DFT results

With DFT (r2SCAN), we obtain for Y3Ge5 (Fdd2) a formation energy of -0.8 eV/atom.